1. monoclinic HfO2 (space group No. 14), interstitial iron atom, charge +1, spin 3/2, about Ci symmetry, nucleus: Hf with 7 O at 2.04 to 2.24 Å, 3.8 Å from the atom with the most spin, mean of 2 alike: PBEsol on HSE06 geometries (remark: hardly checked against measurements for such a metal; the isotropic part lacks core polarization) isotropic ¹⁷⁷Hf hyperfine coupling a 2.32 MHz, axial ¹⁷⁷Hf hyperfine coupling b (A∥ = a + 2b) 0.28 MHz